Computed values

## V_O near the interface of amorphous HfO2 deposited on monolayer WSe2, at a depth of 2.0 Å in amorphous HfO2 from interface 1, 3-fold coordinated by Hf
HSE06+D3(BJ) results
remark: one site in one model; shallow levels aren't counted; the defect moves or rebonds away from this site; includes a wider rearrangement of the stack; a lower structure may be missing
lowest-energy charge state throughout the monolayer WSe2 gap: 2 e